Calculated properties

Ba₂SSe (space group R3̄m) was studied in MS0, where its theoretical electronic band gap equals 2.61 eV. Within DD-RSH-CAM, Na₂Te (space group P4/nmm) is found to have a theoretical electronic band gap of 2.83 eV. Within HSE03, Ni₄CdSc (space group F4̄3m) is found to have a theoretical electronic band gap of 0.00 eV. CaPbC4N4S4 (space group C2) was studied in HSE06, where its theoretical electronic band gap equals 3.78 eV. C11b PdZr₂ (shear strain of +1.5% between the [110] and [001] directions) was studied in PBEsol, where its theoretical electronic band gap equals 0.00 eV. Cd₃MgSeTe₃ (space group Amm2) was studied in HSE06, where its theoretical electronic band gap equals 1.55 eV. Ti3Mo (space group Amm2) was studied in HSE06, where its theoretical electronic band gap equals 0.00 eV. ZnCdMg₄Se₆ (space group P2/m) was studied in r2SCAN, where its theoretical electronic band gap equals 1.19 eV.